HSE06 on r²SCAN geometries gives an O atom (bonded to 2 In, 1 Ga and 1 Zn at 1.83 to 2.40 Å) in a-InGaZnO₄ (cooling rate 270 K/ps) (pristine, quenched model 6) (remark: such values missed their lab check; a learned potential made the glass) a quadrupole coupling C_Q of ¹⁷O of 2.56 MHz. transition-state theory on r²SCAN+rVV10 predicts that the reaction [C4H9O3P]H* + Ru(EtCp)2 → [C4H9O3P]Ru(EtCp)* + EtCpH (Ru(EtCp)2 = bis(ethylcyclopentadienyl)ruthenium) at a full inhibitor layer of butylphosphonic acid (bound by BuPO3H2 + OH* → PC4H10O3* + H2O; 3.4 per nm²) on amorphous SiO₂ surface with an OH density of 4.1 nm⁻² (in-plane cell area 1.45 nm², pressure of the gas 10 Pa) (remark: not checked against measurements; an upper limit; from a constrained structure, not a true saddle; one patch of a glass that a learned potential made; the slab has a lower form; with estimated vibrations) has a Arrhenius activation energy of the reaction from the adsorbed state (250 °C) of 2.90 eV, a log10 of the prefactor of the reaction from the adsorbed state in s⁻¹ (250 °C) of 11.1, a log10 of the rate constant of the reaction from the adsorbed state in s⁻¹ (250 °C) of -16.9, a log10 of the reverse rate constant in s⁻¹ (250 °C) of 1.2 and a log10 of the reaction probability per collision (250 °C) of -28.8. rev-vdW-DF2 gives adsorbed (CH₃)₃CN on Al-terminated Al₃Ta(110) a net Bader charge on the adsorbate of -1.56 e, a work function change on adsorption (one adsorbate per 1.4 nm²) of -0.29 eV and a highest harmonic wavenumber of the adsorbate of 3005 cm-1. DFT-PBEsol gives Ru/Ir(100), single adatom at a close-packed step (remark: the same calculation in r2SCAN+rVV10 missed its lab check on barriers; functionals disagree on its spin) a hopping barrier on the upper terrace of 1.107 eV, a hopping barrier along the step's foot of 1.117 eV, a barrier for descending the step by a hop, from its upper edge of 1.595 eV, a Ehrlich-Schwoebel barrier by a hop (descent saddle less terrace saddle) of 0.518 eV, a barrier for descending the step by exchange, from its upper edge of 1.297 eV and a Ehrlich-Schwoebel barrier by exchange (descent saddle less terrace saddle) of 0.221 eV.